With HSE, we obtain for TbP5 (P21/m) a D_calc of 4.27 g/cm3.
Calculations on 2H-CuAlO2 with DD-r2SCANH with spin-orbit coupling yield a lowest direct band-to-band transition energy minus band gap in DD-r2SCANH of 0.44 eV.
Calculations on the silver magnesium vanadium oxide AgMg7V8O16 (P-1) with r²SCAN yield a shear modulus of 106 GPa and a Young's modulus (Y) of 266 GPa.
Calculations on the (201) surface of Fe7Co4Ga (P4/mmm) with r²SCAN yield a surface formation energy of 2.69 J/m².